DFT results

Cu2ZnSnS4 (I-42m), -1% uniaxial strain along [001] by MACE-MPA-0 (machine-learned potential) → strain energy 0.252 meV per atom, axial stress under uniaxial loading (tensile positive) -0.388 GPa
ordered Sn0.25Si0.75C (P-43m), +1% equibiaxial strain in (111), other strain components zero by GFN1-xTB (tight binding) → strain energy 3.450 meV per atom, average in-plane normal stress (+ tensile, − compressive) 4.622 GPa
Zn4InGaO7 (P6_3/mmc), ε_biax = +1.2% in the (0001) plane by GGA-PBE → strain energy 2.431 meV per atom, average in-plane normal stress (+ tensile, − compressive) 2.760 GPa
anatase TiO2 (I41/amd), -2.25% uniaxial strain along [001] by PET-OMat-S (machine-learned potential) → strain energy 2.137 meV per atom, axial stress under uniaxial loading (tensile positive) -2.587 GPa
ZrSi2O6 (C2), +2% [100] uniaxial strain by PET-OMAD-S (machine-learned potential) → strain energy 1.232 meV per atom, axial stress under uniaxial loading (tensile positive) 1.433 GPa
Rb2WO4 (C2/m), ε_biax = +2.25% in the (001) plane by PET-MAD-S 1.6+D3(BJ) (machine-learned potential) → strain energy 3.739 meV per atom, average in-plane normal stress (+ tensile, − compressive) 1.254 GPa
ordered W0.25Mo0.75S2 (Pmm2), ε_biax = +2% in the (010) plane by PET-OMAD-S+D3(BJ) (machine-learned potential) → strain energy 11.98 meV per atom, average in-plane normal stress (+ tensile, − compressive) 5.677 GPa
K2NaGaP2 (Ibam), +3% [010] uniaxial strain by GGA-PBE → strain energy 1.872 meV per atom, axial stress under uniaxial loading (tensile positive) 0.807 GPa
CaAgGaSb2 (P3m1), ε_biax = -1% in the (0001) plane by MACE-MPA-0 (machine-learned potential) → strain energy 1.374 meV per atom, average in-plane normal stress (+ tensile, − compressive) -0.800 GPa
NbTi3C4 (Pmmm), ε_biax = +2.4% in the (001) plane by GGA-PBEsol → strain energy 20.28 meV per atom, average in-plane normal stress (+ tensile, − compressive) 13.66 GPa
InGa5P5As (P3m1), +2% [0001] uniaxial strain by PET-MAD-S 1.6+D3(BJ) (machine-learned potential) → strain energy 3.729 meV per atom, axial stress under uniaxial loading (tensile positive) 2.813 GPa
MoHf2C3 (P6_3mc), +3% [11-20] uniaxial strain by PET-OMat-S (machine-learned potential) → strain energy 3.335 meV per atom, axial stress under uniaxial loading (tensile positive) 2.284 GPa
ordered SnZr0.5Ti0.5O3 (Pmm2), +1.5% [010] uniaxial strain by r²SCAN → strain energy 1.258 meV per atom, axial stress under uniaxial loading (tensile positive) 2.063 GPa
Fe9Co5Ni2 (P4/mmm), -3.6% [100] uniaxial strain by MEAM (force field) → strain energy 3.309 meV per atom, axial stress under uniaxial loading (tensile positive) -2.660 GPa
ordered Cs0.5K0.5YCdN2 (I-42m), ε_biax = -0.8% in the (001) plane by PET-MAD-S 1.6 (machine-learned potential) → strain energy 1.454 meV per atom, average in-plane normal stress (+ tensile, − compressive) -1.212 GPa
Cu4TiS4 (I-42m), ε_biax = -1.5% in the (001) plane by DFT-LDA → strain energy 3.066 meV per atom, average in-plane normal stress (+ tensile, − compressive) -2.019 GPa
3C-SiC (F-43m), +1.5% uniaxial strain along [110] by r²SCAN → strain energy 3.020 meV per atom, axial stress under uniaxial loading (tensile positive) 7.012 GPa
Ga6PAs5 (Cm), -2.25% biaxial strain in the (001) plane, other dimensions held by MACE-MPA-0+D3(BJ) (machine-learned potential) → strain energy 14.00 meV per atom, average in-plane normal stress (+ tensile, − compressive) -4.661 GPa
AlGa2SbAs2 (P3m1), ε_biax = +3% in the (10-10) plane by PW91 (remark: doubtful: it includes the strain energy of another functional's geometry) → strain energy 0.870 meV per atom
ordered Mg0.5Zn0.5O (P3m1), ε_biax = -1.5% in the (0001) plane by SevenNet-l3i5 (machine-learned potential) → strain energy 3.444 meV per atom, average in-plane normal stress (+ tensile, − compressive) -3.052 GPa
rhombohedral BaTiO3, +3% equibiaxial strain in (0001), other strain components zero by GGA-PBEsol (remark: doubtful) → strain energy 20.79 meV per atom
ordered In0.5Ga0.25Al0.25Sb (Pmm2), -1.5% [010] uniaxial strain by r²SCAN → strain energy 1.705 meV per atom, axial stress under uniaxial loading (tensile positive) -1.141 GPa
ordered Hf0.5Ti0.5O2 (I-4m2), +1% [001] uniaxial strain by GGA-PBE → strain energy 0.538 meV per atom, axial stress under uniaxial loading (tensile positive) 1.278 GPa
TaTe2, 2D sheet, isotropic in-plane strain of +4.5% by CHGNet 0.3.0 (machine-learned potential) → strain energy 8.751 meV per atom, mean normal membrane stress (tension positive) 0.994 N/m
MgCdSSe (Pmm2), -0.5% uniaxial strain along [010] by GGA-PBEsol → strain energy 0.114 meV per atom, axial stress under uniaxial loading (tensile positive) -0.236 GPa
ordered Mg0.6Zn0.4O (C2/m), ε_biax = -1.6% in the (001) plane by rigid-ion Morse (force field) → strain energy 5.444 meV per atom, average in-plane normal stress (+ tensile, − compressive) -6.044 GPa
Ga3AlN4 (Pm), +2.4% uniaxial strain along [010] by GFN1-xTB (tight binding) → strain energy 3.242 meV per atom, axial stress under uniaxial loading (tensile positive) 3.369 GPa
RbAu3S2 (C2/m), -0.75% [010] uniaxial strain by GGA-PBE → strain energy 0.823 meV per atom, axial stress under uniaxial loading (tensile positive) -1.111 GPa
ordered Ge0.125Si0.875 (R3), shear strain of +2.25% between the [1-100] and [0001] directions by Tersoff (force field) → strain energy 1.170 meV per atom, stress in shear 0.896 GPa
BiSbSeTe2 (Cm), -0.8% [100] uniaxial strain by PET-MAD-S 1.6+D3(BJ) (machine-learned potential) → strain energy 0.158 meV per atom, axial stress under uniaxial loading (tensile positive) -0.204 GPa
InGa2N3 (Cm), ε_biax = +2% in the (100) plane by SevenNet-0 (machine-learned potential) → strain energy 8.147 meV per atom, average in-plane normal stress (+ tensile, − compressive) 4.891 GPa
ordered In0.5Al0.5N (R3m), +0.8% [0001] uniaxial strain by revTPSS → strain energy 0.667 meV per atom, axial stress under uniaxial loading (tensile positive) 2.404 GPa